DFT results

With CCSD(T)//ωB97X-D3(BJ), we obtain for the gas-phase dissociative electron attachment e⁻ + TeCl(NMe2) → TeCl + NMe2⁻ (remark: not checked against measurements) a thermochemical threshold energy at 0 K of 1.52 eV.

Calculations on I⁻ formation from gaseous CHI by electron-induced ion-pair dissociation, leaving CH⁺ with PBE0-D3(BJ)//ωB97X-D3(BJ) (remark: not checked against measurements; a ground state's spin is unsure) yield a thermochemical threshold energy at 0 K of 10.83 eV.

With ωB97M-V//ωB97X-D3(BJ), we obtain for the gas-phase dissociative ionization e⁻ + BH(NEtMe) → BH⁺ + NEtMe + 2 e⁻ (remark: not checked against measurements) a thermochemical threshold energy at 0 K of 14.27 eV.

Calculations on the gas-phase dissociative ionization e⁻ + Si(NHMe) → Si + NHMe⁺ (rearranged) + 2 e⁻ with r2SCAN-D4//ωB97X-D3(BJ) (remark: not checked against measurements) yield a thermochemical threshold energy at 0 K of 10.24 eV.

With PBE0-D3(BJ)//ωB97X-D3(BJ), we obtain for the gas-phase dissociative electron attachment e⁻ + AlMeI → AlI⁻ + CH3 (remark: not checked against measurements) a thermochemical threshold energy at 0 K of 1.03 eV.

With ωB97M-V//ωB97X-D3(BJ), we obtain for the gas-phase dissociative ionization e⁻ + TiF(NMe2) → Ti(NMe2) + F⁺ + 2 e⁻ (remark: not checked against measurements; a ground state's spin is unsure) a thermochemical threshold energy at 0 K of 23.93 eV.

Calculations on the gas-phase dissociative ionization e⁻ + Zn(OH)(acac) → Zn(OH)⁺ + acac + 2 e⁻ (acac: acetylacetonato) with ωB97M-V//ωB97X-D3(BJ) (remark: not checked against measurements) yield a thermochemical threshold energy at 0 K of 12.73 eV.

Calculations on the gas-phase ion-pair formation e⁻ + GeH2(iBu) → GeH(iBu)⁺ + H⁻ + e⁻ with r2SCAN-D4//ωB97X-D3(BJ) (remark: not checked against measurements) yield a thermochemical threshold energy at 0 K of 9.54 eV.

Calculations on the gas-phase dissociative ionization e⁻ + Nb(O)Me2 → Nb(O)Me⁺ + CH3 + 2 e⁻ with ωB97M-V//ωB97X-D3(BJ) (remark: not checked against measurements) yield a thermochemical threshold energy at 0 K of 10.24 eV.

Calculations on the gas-phase dissociative electron attachment e⁻ + In(Me-amd) → In + Me-amd⁻ (Me-amd: N,N'-dimethylacetamidinato) with ωB97M-V//ωB97X-D3(BJ) (remark: not checked against measurements) yield a thermochemical threshold energy at 0 K of 1.53 eV.

With PBE0-D3(BJ)//ωB97X-D3(BJ), we obtain for the gas-phase dissociative electron attachment e⁻ + Nb(NtBu)Cl2 → NbCl2 + NtBu⁻ (remark: not checked against measurements) a thermochemical threshold energy at 0 K of 5.01 eV.

Calculations on e + LuOF → F + LuO+ + 2e (dissociative ionization, gas phase) with r2SCAN-D4//ωB97X-D3(BJ) (remark: not checked against measurements) yield a thermochemical threshold energy at 0 K of 12.62 eV.